Calculated properties

- model native CuO_x surface (Cu2O(100), 5.6 bridge-bonded OH per nm²) relative to a model SiOCH surface (methylated amorphous SiO2, 2.8 Si-CH3 and 1.4 OH per nm²), initial uptake of bis(ethylcyclopentadienyl)ruthenium after the inhibitor butylphosphonic acid (100 Pa; a layer with a one-molecule gap in each cell wherever it stays, which leaves SiOCH with none), precursor gas at 10 Pa: transition-state theory on r2SCAN+rVV10 (no better than guessing on published processes) (remark: this method missed its lab check on sticking probabilities; first steps on ideal surfaces, not a film's selectivity; one patch of a glass that a learned potential made; the limits are for a further step that takes 1 s or no time; the slab may have a lower form; this approach missed its lab check on selectivity; uptake on SiOCH may be too high; uptake on oxidised Cu is rough) lower limit of log10 of the uptake rate on oxidised Cu over that on SiOCH at 150 °C -17.8, upper end of the estimated range of log10 of the oxidized Cu to SiOCH uptake rate ratio at 150 °C -13.8